Calculated properties

| Compound | System | Method | Remark | Result |
|---|---|---|---|---|
| glassy InGaZnO4 | O atom (bonded to 1 In, 1 Ga and 1 Zn; 3.77 Å from the defect) at an O vacancy (charge 0; the missing O was bonded to 1 In, 2 Ga and 1 Zn; nearest metals In at 1.6 Å, Zn at 2.0 Å, Ga at 2.3 Å, Ga at 2.5 Å and Ga at 2.8 Å) | DFT-r2SCAN | such values missed their lab check; a learned potential made the glass; the sign means little, as η is near 1 | NQCC C_Q for ¹⁷O -4.42 MHz; EFG asymmetry parameter η 0.91 |
| Si_db (back-bonded to two Si and one Ge) in the vicinity of the interface of a nitrided SiO2 film on Si0.75Ge0.25(110) pseudomorphic to Si | 0.9 Å into the Si0.75Ge0.25 from interface 2, total charge 0, reaction: Si• + H2 → Si-H + H | DFT-r2SCAN | one path at one site in one model; the released atom ends up bonded, not free; the same calculation in HSE06 missed its lab check | forward activation energy 0.91 eV; reverse barrier 0.59 eV; total-energy change from initial to final state 0.33 eV |
| ZrO2 with an amorphous structure | reaction Zr-O + NH3 → Zr-NH2 + H-O of one molecule with one Zr-O bond, at one 2.05 Å bond picked as typical, with the attacked Zr bonded to 7 O, and the leaving O to 3 Zr at angles of 98° and 140° to the bond | r2SCAN on r2SCAN+rVV10 geometries | not checked against measurements; a learned potential made the glass; other bonds change too; the search is unsure in glasses with a metal; includes a lasting rearrangement of the glass | pre-reaction complex (PRC) formation energy from the free gas molecule and the empty glass host 1.59 eV |
| the gas-phase dissociation GeMe3(OSiMe3) → GeMe3 + OSiMe3 | - | PBE0-D3(BJ)//ωB97X-D3(BJ) | not checked against measurements | bond dissociation energy (BDE) at 0 K 4.61 eV |
| the reaction cod* → cyclo[CH2CH2CHCHCH2CHCHCH]* + H* on Al/Ir-terminated IrAl(110) | cod: 1,5-cyclooctadiene | harmonic transition-state theory on rev-vdW-DF2 | this method missed its lab check on barriers | log₁₀ of the forward rate constant k_f (s⁻¹) at 200 °C 6.2; log₁₀ of the forward rate constant k_f (s⁻¹) at 300 °C 7.4; log₁₀ of the forward rate constant k_f (s⁻¹) at 400 °C 8.2; log10 of the reverse reaction rate per site in s⁻¹ at unit coverages and 300 °C 5.6; base-10 logarithm of the reactive sticking coefficient at 300 °C 0.0 |
| amorphous In2O3 | O atom (bonded to 4 In at 2.08 to 2.54 Å), defect-free, quenched sample 3 | DFT-r2SCAN | such values missed their lab check; a learned potential made the glass | NQCC C_Q for ¹⁷O 3.26 MHz; EFG asymmetry parameter η 0.27 |
| Ce-alloyed polar Pca2₁ HfO2 with Ce on 18.8% of cation sites | stress-free, one quasi-random Hf26Ce6O64 cell | DFT-HSE06 | not checked against measurements | a-axis lattice constant 5.301 angstrom; cell length b 5.116 angstrom; c-axis lattice constant 5.141 angstrom |
| c-CH2CH2CH2CH2CH2 adsorbed on TiSi(210) with Si termination (cell axes b < c < a) | - | r2SCAN+rVV10//rev-vdW-DF2 | the same calculation in rev-vdW-DF2 missed its lab check on binding energies | free energy of adsorption with harmonic vibrational contributions at 200 °C and 10 Pa 0.60 eV; free energy of adsorption with harmonic vibrational contributions at 300 °C and 10 Pa 0.83 eV; free energy of adsorption with harmonic vibrational contributions at 400 °C and 10 Pa 1.07 eV |